Computed values

When an O atom (bonded to 3 In and 1 Zn; 3.33 Å from the defect) at an O vacancy (charge 0; the missing O was bonded to 2 In and 1 Ga; nearest metals In at 2.4 Å, In at 2.5 Å, Ga at 3.1 Å, Ga at 3.4 Å and In at 3.5 Å) in a-InGaZnO$_4$ at a low density of 5.24 g/cm³ is calculated with HSE06 on r2SCAN geometries (remark: such values missed their lab check; a learned potential made the glass), the quadrupole coupling C_Q of ¹⁷O is 3.10 MHz.